PBEsol gives 4H-Cu in P63/mmc a lattice constant a of 2.520 Å, a lattice constant c of 8.204 Å, a density of 9.357 g/cm³, a mean distance to the nearest neighbour of 2.515 Å and a shortest distance between two atoms of 2.515 Å. In experiments on Cu (fcc, Fm-3m), the density is 8.9 g/cm³. LDA predicts that a (110) slab of Hg$_2$SSe in Pmc2$_1$ (thickness t = 11.0 Å) (remark: doubtful: it includes the strain energy of another functional's geometry) has a surface energy of 0.33 J/m².